{"formula": "ordered Ga₀.₈Al₀.₂Sb", "sg": "F222, No. 22", "case": "Se_Sb center (site 3 of 3), 1 of 15 replaced", "xc": "PET-OMAD-S (machine-learned potential)", "substitution energy [eV]": -0.45}
{"formula": "delafossite silver indium oxide", "sg": "R3̄m, No. 166", "case": "Ca_In center, 1 of 7 replaced", "xc": "r²SCAN+D3(BJ)-ATM", "substitution energy [eV]": -1.50}
{"formula": "Ag1 B1 O4 Zn2", "sg": "I4̄2m, No. 121", "case": "(100) surface, t_film = 7.1 Å", "xc": "HSE06", "theoretical band gap [eV]": 2.13}
{"formula": "HfFeNiSi2", "sg": "I-4m2", "case": "(100) surface, 7.4 Å film", "xc": "PET-OMat-S (machine-learned potential)", "surface energy [J/m2]": 2.33}
{"formula": "Al1 Ir1 La1", "sg": "P6̄2m, No. 189", "xc": "HSE06", "density of states within about 0.4 eV of the Fermi level [states/eV per atom]": 0.545}
{"formula": "hexagonal InGaO₃", "sg": "P6₃/mmc, No. 194", "case": "Ni_Ga center, 1 of 8 replaced", "xc": "HSE06", "theoretical gap between filled and empty levels [eV]": 1.653, "net spin moment of the cell [μB]": 1, "largest spin moment on one atom [μB]": 0.913}
{"formula": "N1 Zn3 Zr3", "sg": "Fd3̄m, No. 227", "case": "Ta_Zr center, 1 of 12 replaced", "xc": "r²SCAN", "substitution energy [eV]": 0.86}
{"formula": "Cd2ZnS3", "sg": "Cm", "case": "Se substituting for S (site 5 of 6), 1 in 18", "xc": "r²SCAN", "lattice constant a [Å]": 15.01, "lattice constant b [Å]": 4.035, "lattice constant c [Å]": 9.674, "mean distance from the doped site to its 4 nearest neighbours [Å]": 2.528, "change in volume per atom [%]": 0.813}
{"formula": "Mg2 Zn1 Zr2", "case": "(001) slab, thickness t ≈ 10 Å (ordered-cell indices)", "xc": "HSE06", "work function [eV]": 2.81}
{"formula": "In1 Pd2 Y2", "sg": "P4/mbm, No. 127", "case": "(100) surface, t_film = 3.8 Å", "xc": "PET-OMat-S (machine-learned potential)", "surface energy [J/m2]": 1.18}
{"formula": "Bi1 Ge1 Sb1 Te4", "sg": "Pm, No. 6", "xc": "r²SCAN+rVV10", "formation energy [eV/atom]": -0.14}
{"formula": "C2 Ta1 Ti1", "sg": "P4mm, No. 99", "case": "Pb_Ta center (site 1 of 3), 1 of 12 replaced", "xc": "PBEsol", "density of states within about 0.4 eV of the Fermi level [states/eV per atom]": 0.291}
{"formula": "C1 N7 Ti7 V1", "sg": "R3m, No. 160", "case": "As_N center (site 5 of 7), with 4.76% arsenic", "xc": "HSE06", "density of states within about 0.4 eV of the Fermi level [states/eV per atom]": 0.329}
{"formula": "Cd4HgSTe4", "sg": "R3m", "xc": "HSE06", "theoretical band gap [eV]": 0.72}
{"formula": "Cr2Rh5", "sg": "C2/c", "case": "(001) surface, 6.7 Å film", "xc": "PBEsol+DMFT", "theoretical band gap [eV]": 0.00}
{"formula": "N5 V2 W3", "sg": "P6̄m2, No. 187", "case": "Va_V[0] center, cell size N_atoms = 40", "xc": "r²SCAN", "density of states within about 0.4 eV of the Fermi level [states/eV per atom]": 0.420}
{"formula": "TaVSn2Se8", "sg": "P-1", "xc": "rVV10", "formation energy [eV/atom]": -0.46}
{"formula": "Pd1 Rh1 Sc2", "sg": "P4/mmm, No. 123", "case": "(110) surface, t_film = 11.3 Å", "xc": "PBEsol", "work function [eV]": 3.92}
{"formula": "In1 Sc2 Se1", "sg": "R3̄m, No. 166", "case": "(112̄0) surface, t_film = 3.6 Å", "xc": "mBEEF", "remark": "doubtful: it includes the strain energy of another functional's geometry", "surface energy [J/m2]": 0.97}
{"formula": "CoAsTe", "sg": "P213", "case": "(001) surface, 5.9 Å film", "xc": "SCAN+rVV10", "ionization potential [eV]": 5.00}
{"formula": "Fe2 Pt1 Ta1", "sg": "I4̄m2, No. 119", "xc": "MACE-MPA-0 (machine-learned potential)", "lowest optical phonon at the zone centre (negative if imaginary) [cm⁻¹]": 120.7}
{"formula": "La1 P1 S1 Y1", "sg": "R3m, No. 160", "case": "(112̄0) surface, t_film = 4.0 Å", "xc": "HSEsol+SOC", "remark": "doubtful", "density of states within about 0.2 eV of the Fermi level [states/eV per atom]": 0.496}
{"formula": "In3 Sb1 Te6", "sg": "Pm, No. 6", "xc": "PET-MAD-S 1.6 (machine-learned potential)", "remark": "doubtful: it includes the strain energy of another functional's geometry", "energy of mixing from In2Te3 and Sb2Te3 in the R-3m structure [meV/atom]": -13.36}
{"formula": "Br4 Cs5 H1", "sg": "Fmmm, No. 69", "case": "S_Br center (site 2 of 2), 1 of 12 replaced", "xc": "r²SCAN", "remark": "doubtful: the cells may differ in a second way, such as a distortion that only some of them made, so their differences needn't come from the stated change", "mean distance from the doped site to its 6 nearest neighbours [Å]": 3.540}